First-principles data

near-interface N_O plus H in an a-Al₂O₃/a-InGaZn₄O₇ stack, 2.2 Å into the a-InGaZn₄O₇ from interface 1 | r2SCAN meta-GGA (remark: one site in one model; a metastable level in HSE06; the glass itself may hold the carrier; the passivant doesn't stay bonded at the defect; its depth differs with its charge; the same calculation in HSE06 missed its lab check) | (+2/+1) charge transition level above the VBM of amorphous InGaZn₄O₇ 0.00 eV | (+1/0) charge transition level above the VBM of amorphous InGaZn₄O₇ 0.52 eV
O-site N near the a-HfO₂/a-InGaZn₄O₇ interface, site in the amorphous HfO₂ film, 2.8 Å off interface 2, bonds to 3 hafnium and 1 zinc | r2SCAN meta-GGA (remark: one site in one model; includes a wider rearrangement of the stack; not converged with the cell's size; the same calculation in HSE06 missed its lab check) | (+5/+2) charge transition level above the VBM of amorphous InGaZn₄O₇ 0.94 eV | (+2/+1) charge transition level above the VBM of amorphous InGaZn₄O₇ 1.00 eV | (+1/-1) charge transition level above the VBM of amorphous InGaZn₄O₇ 1.15 eV